Simulation summary

We ran r²SCAN on LiTi4CuAs2 (I4/mcm) and found that its mass per unit volume is 5.62 g/cm3, its energy above the convex hull of competing phases is 113 meV atom⁻¹, its cohesive energy is 4.37 eV/atom and its DOS at the Fermi level is 0.63 per eV per atom.